DFT results

Calculations on an O atom (bonded to 3 Ga; 3.09 Å from the defect) at interstitial H (charge +1; as a hydroxyl; nearest metals Ga at 2.3 Å, Zn at 2.5 Å, Zn at 2.5 Å, Ga at 2.9 Å and Ga at 3.1 Å) in a-Ga-Zn-O (cation ratio Ga:Zn = 2:1) with LAK on r2SCAN geometries (remark: such values missed their lab check; a learned potential made the glass) yield a ¹⁷O quadrupolar coupling constant C_Q of 5.72 MHz.

Calculations on the reaction O-BCl(OH)* + H2O → O-B(OH)2* + HCl (co-reactant's ligand exchange; following O-H* + BCl3 → O-BCl2* + HCl and then O-BCl2* + H2O → O-BCl(OH)* + HCl; the grafted B is bonded to one O of the surface) on α-cristobalite SiO2(101) surface with 4.9 single silanol groups/nm² (1.63 nm² cell) with HSE06-D3(BJ)//r2SCAN+rVV10 with a ωB97M-V cluster correction (remark: r2SCAN+rVV10 missed its lab check on barriers) yield an energy barrier relative to the adsorbed reactants of 0.64 eV, a relative energy of the TS (separated reactants = 0) of -0.09 eV, a transition-state energy relative to the adsorbed products of 0.66 eV and an overall ΔE‡ including the desorption step (greatest rise from any state to any that follows it) of 0.64 eV.

Calculations on the reaction Ti(CH3NCH2)(N(CH3)2)Cl2* → Ti(N(CH3)2)Cl2* + CH3NCH2* on Si-terminated C49-TiSi2(021) (axes a < c < b) with rev-vdW-DF2 yield a breaking Ti-N bond distance at the TS of 3.12 angstrom, a magnitude of the imaginary frequency at the transition state in the rigid-slab approximation of 125 1/cm, a Bader charge on the adsorbate in the transition state (net) of -1.53 e and a ZPE(TS) − ZPE(reactant state) of -0.01 eV.

Calculations on a ferroelectric Pca2_1 ZrO2(001) film sandwiched between Mo(110) electrodes under short-circuit conditions (8 cation planes thick, bcc Mo strained to fit the film, abrupt single-domain model, polarization counted from cubic fluorite, with 1/2 H added for each outermost cation at its top interface) with PBEsol with a finer k-mesh on r2SCAN+rVV10 geometries (remark: not checked against measurements) yield a Eup − E_down per unit area of -0.14 J m-2.

Calculations on the reaction H* + H* → H2(g) (recombinative desorption) at two bonded surface atoms (Ga-H and N-H) on otherwise clean GaAs(110) (1.35 nm² cell) with transition-state theory on r2SCAN+rVV10 (remark: this method missed its lab check on barriers) yield a decadic logarithm of the kinetic constant for passing over the barrier, k in s⁻¹, at 400 °C of -0.6, a decadic logarithm of the kinetic constant for passing over the barrier, k in s⁻¹, at 550 °C of 2.0 and a decadic logarithm of the kinetic constant for passing over the barrier, k in s⁻¹, at 700 °C of 3.7.

Calculations on the reaction N(surface) + 3/2 F2(g) → 3 F(surface) + 1/2 N2(g) on AlN(0001), with three F for every four top Al atoms, after replacing 3.0 N per nm² by 3 F each (1.00 nm² cell) with RPBE//r2SCAN+rVV10 (remark: not checked against measurements; a rebuilt layer, which a real surface needn't reach; the polar slab has an unscreened field) yield an avg. reaction energy, zero to current coverage of -10.83 eV.

With DFT (r2SCAN), we obtain for oxygen vacancy near the a-ZrO2/a-Al2O3 interface (1.9 Å into the amorphous Al2O3 from interface 1, at a site bonded to 3 Al) (remark: one site in one model; one charge is only metastable; includes a wider rearrangement of the stack; not converged with the cell's size; a lower structure may be missing; the same calculation in HSE06 missed its lab check) a thermodynamic charge-state transition energy (+2/+1) measured from the valence band top of amorphous ZrO2 of 5.01 eV.

With DFT (r2SCAN), we obtain for Ti substituting for Sc at the Σ3 (112)[1-10] symmetric tilt grain boundary of L1₂ Al3Sc (0.61 solute atoms per nm²) a shortest titanium-aluminum distance of 2.70 angstrom, a Bader charge on the titanium solute of 0.86 e and a normal expansion relative to the clean grain boundary of -0.03 angstrom.